compound & space group & method & heat of formation [eV atom⁻¹] \\
\hline
Sc2HfTaN4 & P4/mmm & r2SCAN & -1.89 \\
Ba$_{2}$AuO$_{3}$ & Immm, orthorhombic & r²SCAN+rVV10 & -2.10 \\
TcSi$_{15}$N$_{32}$ & R$\bar{3}$, rhombohedral & PBE0 & -0.47 \\
Fe$_{6}$Sn$_{2}$N & I4/mmm, tetragonal & r2SCAN & 0.08 \\
Pb$_{2}$TaF$_{9}$ & P2$_{1}$3, cubic & r²SCAN+rVV10 & -3.03 \\
Li2PaCl6 & P-31c & r²SCAN+rVV10 & -2.20 \\
Rb$_{32}$AcTi$_{7}$O$_{31}$F & P1, triclinic & r²SCANh & -2.20 \\
NaMg$_{6}$GaS$_{8}$ & Fm$\bar{3}$m, cubic & r2SCAN & -1.50 \\
CeZnZr3N6 & Cmc21 & r2SCAN & -1.51 \\
Pt$_{2}$AgAu$_{3}$ & Cmcm, orthorhombic & r²SCAN+D4 & 0.06 \\
Ta$_{2}$O$_{3}$ & P4/mmm, tetragonal & r2SCAN & -2.54 \\
Mg$_{4}$Zn$_{3}$O$_{7}$ & C2/m, monoclinic & r2SCAN & -2.36 \\